First-principles data

According to HSE06 hybrid DFT, AlCaPt2Si (space group P4/nmm, tetragonal) has a calculated band gap of 0.0 eV.

At the r2SCAN meta-GGA level, the (1 0 1) facet of triuranium silicide (U3Si) (space group I4/mcm, tetragonal) (9.7-Å-thick slab) shows a work function of 3.5 eV.